{"formula": "nickel cobalt oxide (Ni3CoO6)", "sg": "R3", "xc": "r2SCAN meta-GGA", "V/N [A^3/atom]": 8.8}
{"formula": "CrMoO6", "sg": "P21/m", "xc": "r2SCAN+U+rVV10", "rigidity modulus [GPa]": 38, "elastic modulus (E) [GPa]": 88}
{"formula": "V7Lu3SbSiO24", "sg": "P1", "xc": "HSE06 hybrid DFT", "V/N [A^3/atom]": 11.4}
{"formula": "Pd-In compound PdIn", "sg": "P6/mmm", "xc": "r2SCAN meta-GGA", "rigidity modulus [GPa]": 45, "elastic modulus (E) [GPa]": 120}
{"formula": "LiSbS2", "sg": "R-3", "xc": "r2SCAN+D4", "ΔH_f [eV atom⁻¹]": -0.78}
{"formula": "Sn4Al7Mg4Na15O30", "sg": "C2", "case": "(11-1) surface, another cut", "xc": "r2SCAN meta-GGA", "remark": "may be polar", "surface energy per unit area [J/m2]": 1.01}
{"formula": "ordered Ta0.5Nb0.5", "sg": "P4/nmm", "case": "(001) surface", "xc": "r2SCAN meta-GGA", "work function φ [eV]": 3.62}
{"formula": "Ba-Mg-Au compound Ba3MgAu5", "sg": "Pmmn", "xc": "r2SCAN meta-GGA", "V/N [A^3/atom]": 28.9}
{"formula": "Ba4GeTe2", "sg": "I-42d", "xc": "r2SCAN+rVV10", "rigidity modulus [GPa]": 18, "elastic modulus (E) [GPa]": 45}
{"formula": "NaCl-type ThC", "xc": "r2SCAN meta-GGA", "net magnetization [μB/atom]": 0.00}
{"formula": "Ag4SO4Te", "sg": "P213", "xc": "HSE06 hybrid DFT", "theoretical direct band gap [eV]": 1.75, "bandgap calculated with spin–orbit coupling (SOC) [eV]": 1.55, "ρ [g/cm^3]": 6.21, "decomposition energy (negative if stable) [meV atom⁻¹]": -20}
{"formula": "Fe3NiAl4", "sg": "P4/mmm", "case": "(201) surface", "xc": "r2SCAN meta-GGA", "surface energy per unit area [J/m2]": 1.93}
{"formula": "Ta-Ru-Au compound Ta2RuAu", "sg": "P4/nmm", "xc": "r2SCAN meta-GGA", "ΔH_f [eV atom⁻¹]": -0.24}
{"formula": "ZrAl23GdSi5O48", "sg": "Pm", "xc": "r2SCAN meta-GGA", "remark": "the magnetic order is undecided", "maximum on-site magnetic moment [μ_B]": 6.80, "saturation magnetic polarisation J_s [T]": 0.11, "FM stabilisation energy against the most favourable competing order [meV per magnetic atom]": 0.0}
{"formula": "Ag-Au-Zn compound AgAu2Zn2", "sg": "C2/m", "case": "(11-2) surface", "xc": "r2SCAN meta-GGA", "energy of adsorption of CO (r²SCAN meta-GGA) [eV]": -0.31, "r²SCAN adsorption energy of C [eV]": 3.95, "E_ads(C) − E_ads(CO) (r²SCAN) [eV]": 4.26}
{"formula": "WGaSn", "sg": "P4/nmm", "xc": "r2SCAN meta-GGA", "ρ [g/cm^3]": 11.44, "cohesive energy [eV atom⁻¹]": 4.40, "electronic DOS g(E_F) [per eV per atom]": 0.526}